Calculations on cadmium at the tantalum position (3-fold site) in hexagonal perovskite Ba5Ta4O15 (1 in 4) with mBEEF (remark: doubtful: it includes the strain energy of another functional's geometry) yield a ΔE_sub of 11.58 eV.